DFT results

monoclinic (P21/c) Hf0.5Zr0.5O2 with Ba on 9.38% of the cation sites and compensating vacancies on 4.69% of the O sites, stress-free, one quasi-random Zr15Hf14Ba3O61 cell
functional: HSE06 on r2SCAN+rVV10 geometries
remark: not checked against measurements
calculated band gap (counting any defect levels): 5.20 eV

Si4O5N2 in non-crystalline form, reaction Si-O + HF → Si-F + H-O of one molecule with one Si-O bond, at one 1.65 Å bond selected for a low product energy, attacked Si coordinated by 2 O and 2 N, leaving O by 2 Si, Si–O–Si angle 91°
functional: PBE0-D3(BJ) on r2SCAN+rVV10 geometries
remark: a learned potential made the glass; the attacked bond doesn't fully break
calculated zone-centre energy gap of the cell at the reaction's saddle point: 6.08 eV
calculated band gap E_g of the simulation cell (Γ point, product): 6.08 eV

Rh(cyclo[CCHCHCHCH])(C2H4)2 adsorbed on Si-terminated MnP-type RhSi(011) (axes b < a < c)
functional: RPBE//rev-vdW-DF2
remark: the same calculation in rev-vdW-DF2 missed its lab check
formation energy referenced to solid Rh and gas-phase CH4 and H2: 11.69 eV

fluorinated monoclinic ZrO2(-111) (restructured, F-bearing) after a surface uptake of 0.8 HF nm⁻², removal of one surface atom as ZrF4(g), 1.33 nm² slab cell
functional: r2SCAN+rVV10
remark: not checked against measurements; a rebuilt layer, which a real surface needn't reach; an upper bound
energy cost of removal at the easiest site found, with any ligands abstracted from the surface: 2.75 eV

oxidation of the Ge–Si bond in Ge(SiH3)(OH)2-SiH3 (a cluster model of SiGe) by aqueous H2O2 in the presence of HF, 3 additional explicit water molecules, 1 M preassociated etchant, stepwise oxidation
functional: ωB97M-V/C-PCM//B3LYP-D4
remark: this method missed its lab check; ωB97M-V's barriers for Ge and SiGe are far above those from measured etch rates
ΔG‡ at 25 °C (maximum rise in G from the reactants or any prior minimum): 62.5 kJ/mol
base-10 logarithm of the per-bond Eyring rate in s⁻¹ at 25 °C and a pre-associated etchant concentration of 1 mol L⁻¹: 1.9

isolated slab with 2 metal-atom layers built from bulk P42/nmc HfO2 in the (001) orientation, orientation given for a 3.6 × 3.6 × 5.2 Å bulk cell, each surface carrying 2 adsorbed H2O per 25 Å²
functional: LDA on r2SCAN+rVV10 geometries
remark: not checked against measurements; the film left that phase as it relaxed, and what it became depends on the search; sensitive to the arrangement of H
abs(E_vac(top face) − E_vac(bottom face)): 0.01 eV

HBr adsorbed on bare β-Ga2O3(010), coverage 0.73 per nm², reacted: split into Br (on Ga) and H (on O), 1 Br-H bond opened
functional: ωB97M-V//r2SCAN+rVV10
remark: not checked against measurements; the surface is metastable, as it has a lower form; other products may be lower
reactive adsorption energy from the gas (negative if exothermic): -2.92 eV

Cl loss from SiCl3* to give SiCl2* and Cl* on the Si-terminated (210) facet of TiSi (axis convention b < c < a)
functional: harmonic transition-state theory on optB88-vdW//rev-vdW-DF2
remark: the same calculation in rev-vdW-DF2 missed its lab check on barriers
log₁₀ of the forward rate constant k_f (s⁻¹) at 200 °C: 11.8
log₁₀ of the forward rate constant k_f (s⁻¹) at 300 °C: 12.0
log₁₀ of the forward rate constant k_f (s⁻¹) at 400 °C: 12.1
300 °C reverse rate constant per site at unit coverages, log10(k/s⁻¹): 10.3

electron-induced ion-pair dissociation of gaseous Ru(C2H4)(CO)3 into CO⁺ and Ru(C2H4)(CO)2⁻
functional: B2GP-PLYP-D3(BJ)//ωB97X-D3(BJ)
remark: not checked against measurements
minimum energy thermochemically required for the reaction at 0 K: 14.20 eV

thermal (plasma-free) ALD of Mo on Mo(110), MoBr4 + B2H6 chemistry, doses: 10 Pa for 2 s then 100 Pa for 10 s, with 5 s purges
functional: a mean-field microkinetic model on RPBE//rev-vdW-DF2 (worse than guessing on published processes)
remark: this model missed its lab check; self-limited growth, with solid MoB2 favoured
net growth per cycle (GPC) of Mo at 200 °C: 1.3 atoms/nm²

Cu [Fm-3m], W-P pair (W on Cu's site and P on Cu's site), 108-site supercell, 4.45 Å apart, on lattice sites 4.37 Å apart, sharing 2 host neighbours
functional: r²SCAN
d_min(P-Cu): 2.50 Å
off-center displacement of P: 0.06 Å

Ti substituting for Al at the Σ5 (310)[001] symmetric tilt grain boundary in L12 Al3Sc, 1.89 solute atoms/nm²
functional: LDA + Landauer transport
remark: the same calculation in r2SCAN missed its lab check on pure metals' clean boundaries; what a magnetic solute adds depends strongly on the functional; the functionals differ on the solute's moment; may not be converged; its magnetic state is unsure
increase in resistance-area product over the clean boundary: 0.090 fΩ m²
AR: 1.86 fΩ m²
average probability of electron reflection: 51.9 %
Landauer conductance per unit area: 0.2788 ×10¹⁵ S/m²